wurtzite GaN (space group P63mc), Cd_Ga-V_N complex, charge +1, spin 1/2, about Cs symmetry, nucleus: Ga with 4 N at 1.93 to 1.98 Å, 5.45 Å from the atom with the most spin, mean of 2 alike / HSE06 (remark: this charge is never the stable one) / nuclear quadrupole coupling constant (NQCC) of gallium-69: 10.6 MHz / nuclear quadrupole coupling asymmetry η: 0.58 / N↑ − N↓ in the atom's Voronoi cell: 0.004 electrons / local s-channel spin population (PAW-sphere projection): 0.001 electrons / Np↑ − Np↓ in the atom's PAW sphere: 0.002 electrons / d contribution to the site's PAW-sphere spin magnetisation: 0.001 electrons